First-principles data

crystal, space group, case, functional, result
Sc4Ir2Si, -, "(0001) film, about 15 Å thick (on the ordered crystal's own axes), with Hf for the outermost Sc", r²SCAN, work function 2.88 eV
WMoSSe3, Pm, -, LMBJ, calculated bandgap 1.14 eV
LaCaAsSe, "R3m, rhombohedral", "neutral lanthanum-on-calcium antisite defect, 28 atoms per supercell, pure elements as reference", r²SCAN, defect formation enthalpy ΔH_f -0.36 eV
CaSr2Ba3(100), "Cmmm, orthorhombic", film thickness 6.6 Å, r²SCAN+SOC, work function 2.34 eV
Al2Pt3La(110), "Cmcm, orthorhombic", film thickness 12.7 Å, r²SCAN, work function 3.71 eV
RuPt, R-3m, "neutral Ru vacancy, 32-atom cell", r²SCAN, mean outward displacement of first-shell atoms from the defect site -0.003 angstrom; largest atomic shift in the host crystal 0.044 angstrom
ZnCdO2(010), "Cmc21, orthorhombic", film thickness 19.0 Å, BEEF-vdW, electron affinity 5.53 eV
Mo2S2SeTe, "R3m, rhombohedral", "neutral tellurium-on-selenium antisite defect, 24-atom host supercell", HSE06, calculated widest band gap in the vicinity of the Fermi level 1.023 eV; calculated E_gap (HOMO-LUMO) 1.023 eV